First-principles data

- Ti$_4$CN$_3$ (Pmmm): GGA-PBEsol Debye temperature from elastic wave velocities 966.7 K
- KScS2 (P-3m1): BEEF-vdW Debye temperature from elastic wave velocities 384.0 K
- gallium niobate (Pnc2): PET-MAD-S 1.6 (machine-learned potential) Debye temperature from elastic wave velocities 527.8 K
- Cd2Ge2P3As (C2): HISS Debye temperature from elastic wave velocities 343.5 K
- Mg$_2$Si$_2$PSb$_3$ (C2): PBEsol0+SOC Debye temperature from elastic wave velocities 285.5 K
- Pb7Se2Te5 (C2/m): GGA-PBEsol Debye temperature from elastic wave velocities 188.9 K
- Ca$_2$PdNiZn (Imm2): GGA-PBEsol Debye temperature from elastic wave velocities 297.0 K
- Rb$_2$HfF$_4$Cl$_2$ (C2/m): HSE Debye temperature from elastic wave velocities 165.2 K
- GeZr$_2$C$_3$ (P3m1): GGA-PBEsol Debye temperature from elastic wave velocities 391.8 K
- CoNi$_2$CuAl$_4$ (Pmmm): HSE Debye temperature from elastic wave velocities 533.4 K
- ZrNbMoCu (F-43m): GGA-PBEsol Debye temperature from elastic wave velocities 313.7 K
- Ba3CaSe4 (P4/mmm): GGA-PBEsol Debye temperature from elastic wave velocities 230.1 K
- SnPtS$_4$ (Imma): GGA-PBEsol Debye temperature from elastic wave velocities 267.8 K, harmonic mean of the directional hole effective masses 0.637 m₀
- CsCP (R3m): LDA Debye temperature from elastic wave velocities 95.16 K, harmonic mean of the directional hole effective masses 1.380 m₀
- La$_2$InGe$_3$Al$_4$ (Amm2): r²SCAN Debye temperature from elastic wave velocities 201.8 K
- Rb3TlCl4 (I4/mmm): rev-vdW-DF2 Debye temperature from elastic wave velocities 157.9 K